ordered In₀.₅Ga₀.₅S (Pmn2₁) | PBEsol+D3(BJ) (remark: doubtful: it includes the strain energy of another functional's geometry) | mixing enthalpy with respect to Pnnm InS and Pnnm GaS 5.791 meV per atom